Within r²SCAN+rVV10, NbNBr2 (#44) is found to have a net magnetic moment of 0.00 μB/atom.
α-lithium aluminum hydride (#14) was studied in r²SCAN+rVV10, where its net magnetic moment equals 0.00 μB/atom.
SrCaHgSbAs (Cmc21) was studied in r2SCAN meta-GGA, where its net magnetic moment equals 0.00 μB/atom.
LuAuAl (#189) was studied in r2SCAN meta-GGA, where its net magnetic moment equals 0.00 μB/atom.
RbAu3Ga2 (#62) was studied in r2SCAN meta-GGA, where its net magnetic moment equals 0.00 μB/atom.
BiAsTe2S (#156) was studied in r²SCAN+D4, where its net magnetic moment equals 0.00 μB/atom.
Within r²SCAN+rVV10, chromium selenide bromide (#131) is found to have a net magnetic moment of 0.00 μB/atom.
Within r²SCAN+rVV10, Rh2IrPt4Cu2 (I4mm) is found to have a net magnetic moment of 0.00 μB/atom.
Within r²SCAN+rVV10, CsBr2Cl (Pnma) is found to have a net magnetic moment of 0.00 μB/atom.
Within r2SCAN meta-GGA, Nd2Os3B5 (#5) (remark: 4f moments left out) is found to have a net magnetic moment of 0.00 μB/atom.
BaPtIn2 (#63) was studied in DFT (PBE), where its net magnetic moment equals 0.00 μB/atom.
Within r²SCAN+rVV10, Mg4Rh2ZnSn (#123) is found to have a net magnetic moment of 0.00 μB/atom.
Within DFT (PBE), Zr2CuAl (#225) is found to have a net magnetic moment of 0.00 μB/atom.
Within r2SCAN meta-GGA, Ti3SnO (#221) is found to have a net magnetic moment of 0.67 μB/atom.
NaSrMoN3 (#33) was studied in r2SCAN meta-GGA, where its net magnetic moment equals 0.00 μB/atom.
wolframite-type nickel molybdate was studied in r2SCAN meta-GGA, where its net magnetic moment equals 0.00 μB/atom.
Within r2SCAN meta-GGA, Ba2Au (R-3m) is found to have a net magnetic moment of 0.00 μB/atom.
Cs2PdCl5 (#139) was studied in r²SCAN+rVV10, where its net magnetic moment equals 0.00 μB/atom.
SrPd2Bi2 (#11) was studied in r²SCAN+rVV10, where its net magnetic moment equals 0.00 μB/atom.
Na2CdSiO4 (I-42m) was studied in r2SCAN meta-GGA, where its net magnetic moment equals 0.00 μB/atom.
ZrGeAs (P4/nmm) was studied in r2SCAN meta-GGA, where its net magnetic moment equals 0.00 μB/atom.
Within r²SCAN+rVV10, CaBe2Ge2 (#139) is found to have a net magnetic moment of 0.00 μB/atom.
Th3IrGa2Al3 (#189) was studied in r2SCAN meta-GGA, where its net magnetic moment equals 0.00 μB/atom.
Within r2SCAN meta-GGA, Ti3N (#162) is found to have a net magnetic moment of 0.00 μB/atom.